Calculated properties

formula & space group & method & result \\
\hline
MgCoCr4O8 & I-4m2 & r2SCAN+U & centroid of the Mg-projected phonon DOS 350 cm-1; centroid of the Co-projected phonon DOS 216 cm-1; centroid of the Cr-projected phonon DOS 324 cm-1; centroid of the O-projected phonon DOS 491 cm-1 \\
FeCoAs & P$\bar{6}$2m & DFT-r2SCAN & centroid of the Fe-projected phonon DOS 162 cm-1; centroid of the Co-projected phonon DOS 208 cm-1; centroid of the As-projected phonon DOS 203 cm-1 \\